We ran DFT (PBE) on BaCaSn2O6 (P4/mmm) and found that its calculated smallest direct gap is 1.713 eV. We ran PET-OMAD-S (machine-learned potential) on copper (Cu) (under biaxial strain of +2% in the (001) plane, other dimensions fixed) and found that its energy relative to the unstrained cell is 8.583 meV/atom and its mean in-plane stress, positive in tension is 5.690 GPa. We ran DFT (PBE) on WVSe4 (Cmmm) and found that its formation energy is -0.31 eV per atom. We ran DFT (PBE) on ordered PbTe0.5S0.5 (R-3m) (under biaxial strain of +3% in the (0001) plane, other dimensions fixed) and found that its lowest optical phonon at the zone centre (negative if imaginary) is -56.83 cm⁻¹.